pristine Ru(0001) against hydroxylated m-ZrO2(-111) carrying 4.5 μ-OH per nm², initial uptake of tricarbonyl(trimethylenemethane)ruthenium after the inhibitor acetic acid (100 Pa; a full layer wherever it stays), precursor at 10 Pa
functional: transition-state theory on r²SCAN+rVV10 (no better than guessing on published processes)
remark: this method missed its lab check on sticking probabilities; first steps on ideal surfaces, not a film's selectivity; this approach missed its lab check on selectivity; uptake on Ru(0001) is rough; uptake on ZrO2 may be too low
log10 of the uptake rate on Ru(0001) over that on ZrO2 (150 °C): -7.1
log10 of the uptake rate on Ru(0001) over that on ZrO2 (250 °C): -5.8
log10 of the uptake rate on Ru(0001) over that on ZrO2 (350 °C): -4.9